Computed values

- hydroxylated wurtzite ZnO(0001), with 5.6 bridging OH per nm², surface Zn atom (bonded to 4 O; 1.3 Å below the adsorbate-free surface's top heavy atom; one of 2 alike) beside intact adsorbed H2O2, coverage 0.92 per nm²: r²SCAN ΔSCF on r²SCAN+rVV10 geometries (remark: the slab has an unscreened polarization field; the slab's own field lowers the top's lines by roughly 0.2 eV against the substrate's; at best metastable, as a reacted form is lower; a bond of the surface opens) zinc 2p3/2 core-electron binding energy shift (ΔCEBE) from the same level in the substrate 0.62 eV, initial-state contribution to the Zn 2p3/2 core-level shift relative to the substrate peak 0.41 eV